DFT results

Crystal & Space group & System & Functional & Remark & Result \\
\hline
In₄GaAlN₆ & P3m1, trigonal & ε_[112̄0] = +1%, uniaxial & GFN1-xTB (tight binding) & - & energy relative to the unstrained cell 0.452 meV/atom; uniaxial stress, positive in tension 0.918 GPa \\
Zr₄RuPt₃Si₄ & Pm, monoclinic & +3% uniaxial deformation along [010], cell otherwise fixed & SevenNet-0 (machine-learned potential) & - & energy relative to the unstrained cell 8.795 meV/atom; uniaxial stress, positive in tension 5.485 GPa \\
In3GaTeSe3 & Pm & -2.25% biaxial strain in the (001) plane, other dimensions held & PET-MAD-S 1.6+D3(BJ) (machine-learned potential) & - & energy relative to the unstrained cell 9.020 meV/atom; mean in-plane stress, positive in tension -2.298 GPa \\
orthorhombic NaTaO₃ & Pnma, orthorhombic & ε_[001] = +2%, uniaxial & PET-OMat-S (machine-learned potential) & - & energy relative to the unstrained cell 3.033 meV/atom; uniaxial stress, positive in tension 4.053 GPa \\
InSbSeTe2 & R3m & -4.5% biaxial strain in the (0001) plane & PET-MAD-S 1.6+D3(BJ) (machine-learned potential) & - & energy relative to the unstrained cell 31.73 meV/atom; mean in-plane stress, positive in tension -3.936 GPa \\
Ga3AsSb2 & I-4m2 & -1.5% biaxial strain in the (001) plane & DFT-PBEsol & doubtful & energy relative to the unstrained cell 3.744 meV/atom \\
C & - & two-dimensional structure, +2% in-plane uniaxial strain perpendicular to the shortest lattice vector & revPBE & doubtful: the k-mesh, or the interpolation on it, may be too coarse & energy relative to the unstrained cell 9.009 meV/atom; uniaxial stress, positive in tension 6.243 N/m \\
Cu6TaVSe8 & P-4m2 & +2% biaxial strain in the (001) plane & MACE-MPA-0 (machine-learned potential) & - & energy relative to the unstrained cell 4.177 meV/atom; mean in-plane stress, positive in tension 1.407 GPa \\
TiMoN2 & P-3m1 & +1% biaxial strain in the (0001) plane & PET-OMat-S (machine-learned potential) & - & energy relative to the unstrained cell 2.836 meV/atom; mean in-plane stress, positive in tension 4.488 GPa \\
TiAl & P6̄m2, hexagonal & biaxially strained by +1% in the (0001) plane & EAM (force field) & - & energy relative to the unstrained cell 1.959 meV/atom; mean in-plane stress, positive in tension 1.853 GPa \\
Zr₂Fe₃Ge & P6₃/mmc, hexagonal & biaxially strained by -1.2% in the (0001) plane & DFT-r2SCAN & doubtful & energy relative to the unstrained cell 4.741 meV/atom; mean in-plane stress, positive in tension -4.226 GPa \\
TiGeO₄ & P2₁/c, monoclinic & -4.5% uniaxial deformation along [100], cell otherwise fixed & PET-MAD-S 1.6+D3(BJ) (machine-learned potential) & - & energy relative to the unstrained cell 25.39 meV/atom; uniaxial stress, positive in tension -18.76 GPa \\
AgCuHgI₄ & P222, orthorhombic & biaxially strained by +2.4% in the (100) plane & SevenNet-l3i5 (machine-learned potential) & - & energy relative to the unstrained cell 1.861 meV/atom; mean in-plane stress, positive in tension 0.328 GPa \\
ZrTi₃Si₃Ge & Pm, monoclinic & biaxially strained by +0.8% in the (001) plane & PET-OMat-S (machine-learned potential) & - & energy relative to the unstrained cell 1.552 meV/atom; mean in-plane stress, positive in tension 1.915 GPa \\
Hf₃ZrO₈ & Pmm2, orthorhombic & biaxially strained by -0.8% in the (001) plane & PET-OMat-S (machine-learned potential) & - & energy relative to the unstrained cell 2.544 meV/atom; mean in-plane stress, positive in tension -4.561 GPa \\
HfZrVRe₃ & P6₃mc, hexagonal & biaxially strained by +3% in the (0001) plane & PET-OMat-S (machine-learned potential) & - & energy relative to the unstrained cell 36.09 meV/atom; mean in-plane stress, positive in tension 10.92 GPa \\
Hf2ZrTiO8 & Pmm2 & +2% biaxial strain in the (001) plane, other dimensions held & DFT-PBE & doubtful & energy relative to the unstrained cell 11.99 meV/atom \\
Mo4SSe4Te3 & P3m1 & +2% biaxial strain in the (0001) plane & PET-OMat-S+D3(BJ) (machine-learned potential) & - & energy relative to the unstrained cell 9.976 meV/atom; mean in-plane stress, positive in tension 3.703 GPa \\
Sc₂Ge₂Te₅ & P3̄m1, trigonal & biaxially strained by +1.5% in the (0001) plane & rev-vdW-DF2 & - & energy relative to the unstrained cell 3.116 meV/atom; mean in-plane stress, positive in tension 1.180 GPa \\
w-InN & - & biaxially strained by -3% in the (101̄0) plane & GFN1-xTB (tight binding) & - & energy relative to the unstrained cell 12.70 meV/atom; mean in-plane stress, positive in tension -3.958 GPa \\
Sn₂PtS₄Se₂ & - & two-dimensional structure, under an in-plane biaxial strain of -0.8% & PET-MAD-S 1.6 (machine-learned potential) & - & energy relative to the unstrained cell 1.497 meV/atom; mean in-plane stress, positive in tension -0.769 N/m \\
β-GaS & - & biaxially strained by -0.75% in the (0001) plane & DFT (LDA) & - & energy relative to the unstrained cell 1.134 meV/atom; mean in-plane stress, positive in tension -1.171 GPa \\
BaCdBiF & P4/nmm, tetragonal & ε_[001] = +2%, uniaxial & PET-MAD-S 1.6 (machine-learned potential) & - & energy relative to the unstrained cell 0.768 meV/atom; uniaxial stress, positive in tension 0.477 GPa \\
alpha-Na₂MoO₄ & - & biaxially strained by -1% in the (001) plane & CHGNet 0.3.0 (machine-learned potential) & - & energy relative to the unstrained cell 0.771 meV/atom; mean in-plane stress, positive in tension -0.840 GPa \\
In2Al5 & C2/m & -0.5% biaxial strain in the (100) plane & PET-OMAD-S (machine-learned potential) & - & energy relative to the unstrained cell 0.189 meV/atom; mean in-plane stress, positive in tension -0.327 GPa \\
Rb₂MoO₄ & C2/m, monoclinic & +2.25% uniaxial deformation along [100], cell otherwise fixed & PET-OMAD-S (machine-learned potential) & - & energy relative to the unstrained cell 1.359 meV/atom; uniaxial stress, positive in tension 0.915 GPa \\
P & - & sheet, +0.8% biaxial strain in its plane & SevenNet-l3i5 (machine-learned potential) & - & energy relative to the unstrained cell 0.946 meV/atom; mean in-plane stress, positive in tension 0.492 N/m \\
fergusonite YNbO₄ & - & +2.25% uniaxial deformation along [001], cell otherwise fixed & SevenNet-0 (machine-learned potential) & - & energy relative to the unstrained cell 4.632 meV/atom; uniaxial stress, positive in tension 4.982 GPa \\
Ru2Cl5Br & Amm2 & +3% biaxial strain in the (001) plane & rev-vdW-DF2 & doubtful & energy relative to the unstrained cell 9.114 meV/atom \\
Mn₂FeNi & P4/mmm, tetragonal & -2.25% uniaxial deformation along [110], cell otherwise fixed & MEAM (force field) & - & energy relative to the unstrained cell 5.161 meV/atom; uniaxial stress, positive in tension -6.351 GPa \\
NiAlF₅ & C2/m, monoclinic & biaxially strained by +0.8% in the (001) plane & CHGNet 0.3.0 (machine-learned potential) & - & energy relative to the unstrained cell 1.005 meV/atom; mean in-plane stress, positive in tension 1.760 GPa \\
MgZnO2 & Pmn21 & -3% uniaxial strain along [010], other dimensions held & DFT-PBE & - & energy relative to the unstrained cell 6.815 meV/atom; uniaxial stress, positive in tension -5.647 GPa \\